Simulation summary

| crystal | case | method | remark | net number of Pt atoms deposited per unit area per cycle at 100 °C [atoms/nm²] | net number of Pt atoms deposited per unit area per cycle at 200 °C [atoms/nm²] | net number of Pt atoms deposited per unit area per cycle at 300 °C [atoms/nm²] |
|---|---|---|---|---|---|---|
| thermal ALD of Pt on Pt(111) from Pt(MeCp)(CH3)3, then NH3, then H2 | doses: 10 Pa for 2 s then 100 Pa for 10 s then 100 Pa for 10 s, with 5 s purges | a mean-field microkinetic model on rev-vdW-DF2 (worse than guessing on published processes) | this model missed its lab check; the model has no sink for the precursor's carbon, so any that stays limits growth; no growth of Pt, with solid C favoured; that may be false, as this functional puts deposition too far uphill | 0.026 | 0.00 | 0.040 |